First-principles data

According to r2SCAN meta-GGA, La2Al2B9 [I4/mmm] (element: Al) has an average screening-induced shift of the aluminum 2p3/2 level of 0.05 eV.